crystal	method	remark	result
P-3m1 SnSe2(0001) on P-1 CaGe2O5(100)	r2SCAN+rVV10	-	work of separation 0.311 J/m2; shortest nearest-neighbour distance across the interface 2.82 Å; interface dipole Δ -0.171 eV
Cr₅B₃(112) (I4/mcm) on Sr₃As₄(010) (Fdd2)	r2SCAN+rVV10 with HSE06 band edges	this method failed a lab check: a barrier's change between two metals on one substrate	Φ_Bn 0.779 eV; Φ_Bp 0.351 eV